Simulation summary

Ag2SnSeTe2 [Cmc21] | DFT (LDA) (remark: doubtful: it includes the strain energy of another functional's geometry) | formation energy -0.05 eV atom⁻¹
Zr3PtN [Cmcm], (110) surface, 6.4 Å film | DFT-HSE06 | electron work function 3.31 eV
rock salt ScSe [Fm-3m], (110) surface plane, 15.3 Å thick | DFT (LDA) | electronic density of states near the Fermi level (within about 0.2 eV) 0.704 states/eV per atom
MgCd3Hg2Te6 [P1], Sb incorporated on the Te sublattice (site 1 of 6), 1/12 substitution | r²SCAN+D4+SOC (remark: doubtful: it includes the strain energy of another functional's geometry) | energy of substitution 1.71 eV
SrRhZn, (100) film, about 9 Å thick (on the ordered crystal's own axes), with Ru for the outermost Rh | DFT-r2SCAN | electronic density of states near the Fermi level (within about 0.2 eV) 0.476 states/eV per atom | spin polarization around the Fermi energy 32.55 % | largest on-site spin moment 0.908 μ_B
Y3Au2Ag [P4/mmm], neutral Au vacancy, 24 atoms per supercell, pure elements as reference | WC (remark: doubtful: it includes the strain energy of another functional's geometry) | energy of formation 2.54 eV
CaAg3Ga3 [P21/m], (010) surface plane, 8.7 Å thick | DFT-HSE06 | computed E_g 0.00 eV
MnPd11 [Immm], Cu incorporated on the Pd sublattice (site 2 of 5), 1/33 substitution | DFT-r2SCAN (remark: not the ground state) | energy of substitution -0.09 eV
In2Ga5PAs6 [Cm] | optPBE-vdW | computed highest occupied to lowest unoccupied eigenvalue gap 0.000 eV
CoAl3 [P63/mmc], (0001) surface plane, 11.2 Å thick | r²SCAN+rVV10 | electron work function 3.71 eV
Pd2AuZn6 [P-62m], (10-10) surface, 6.4 Å film | TM | electron work function 4.60 eV
Ta2Pt3S2Se8 [C2/m] | r²SCAN+D3(BJ) | atomic volume 21.4 Å³ per atom
CaS2C2O6F6 [R-3], sheet, 1 layer | rVV10 (remark: doubtful) | hole eff. mass (directional harmonic avg.) 3.562 m₀
RbLi2F3 [I4/mmm] | DFT-HSE06 | computed minimum vertical band gap 9.479 eV
NaRhSe2 [R-3m], Co incorporated on the Rh sublattice, 1/7 substitution | PBEsol+DMFT | maximum PM-phase persistent d-shell moment 0.032 μ_B | maximum equal-time d-shell moment 1.279 μ_B
MgZn3Se3Te [R3m] | DFT-HSE06 | atomic volume 25.5 Å³ per atom
Ba5Zn4Ga [P4/mmm], (101) surface plane, 11.7 Å thick | vdW-DF3-opt2 | electron work function 3.01 eV
Sr2Zn3O5 [Immm], (010) surface plane, 6.3 Å thick | DFT (LDA) | E_vac − E_CBM 2.89 eV
GaTaO4 [Pnc2] | SevenNet-0 (machine-learned potential) | atomic volume 11.0 Å³ per atom
HgZn3S3Te [P3m1], (11-20) surface plane, 6.0 Å thick | EV93 | valence band maximum below the vacuum level 5.31 eV
Si7C4Ge3 [R3], neutral Si vacancy (next to 1 C), 42 atoms per supercell, pure elements as reference | DFT-r2SCAN | energy of formation 2.23 eV
Hf3TaMn4 [P4/mmm] | DFT-r2SCAN | electronic density of states near the Fermi level (within about 0.4 eV) 0.887 states/eV per atom | spin polarization around the Fermi energy -59.06 % | largest on-site spin moment 1.678 μ_B
L12 CrPd3 | DFT-r2SCAN | electronic density of states near the Fermi level (within about 0.4 eV) 1.060 states/eV per atom | largest on-site spin moment 3.524 μ_B
Na2PtTe2 [Cmc21], neutral Te vacancy (7-fold site), simulation box of 30 atoms | DFT (LDA) | computed largest E_g near the Fermi energy 0.400 eV | computed highest occupied to lowest unoccupied eigenvalue gap 0.400 eV
Y3Rh2Au3, (10-10) slab, ca. 12 Å thick, in the ordered crystal's own setting | HISS | electron work function 3.35 eV
BaAg2Bi2 [Cmme], In substituting for Bi (5-fold site), 1 in 12 | DFT-r2SCAN (remark: doubtful) | electronic density of states near the Fermi level (within about 0.4 eV) 0.322 states/eV per atom
PbRuTeO6 [P312] | MACE-MPA-0 (machine-learned potential) | formation energy -1.24 eV atom⁻¹
Mg2In9Sn [P4/mmm] | DFT-PBEsol | a-axis lattice constant 4.641 Å | c-axis lattice parameter 13.71 Å
Rh2Cu [P-3m1], neutral Rh vacancy, simulation box of 27 atoms | DFT-PBEsol | electronic density of states near the Fermi level (within about 0.4 eV) 1.216 states/eV per atom
WO3 [P4/nmm], Lu substituting for W, 1 in 8 | DFT-r2SCAN | a-axis lattice constant 5.364 Å | c-axis lattice parameter 4.058 Å | ⟨d⟩ from the doped site to its 5 NNs 2.108 Å | relative change in volume per atom 4.694 %
Ba2Pt5Au5 [Pmmm] | DFT-r2SCAN | a-axis lattice constant 4.478 Å | b 5.620 Å | c-axis lattice parameter 9.826 Å
WMo2VTe8 [P-6m2], Nb incorporated on the W sublattice, 1/4 substitution | r²SCAN+rVV10 | energy of substitution -1.29 eV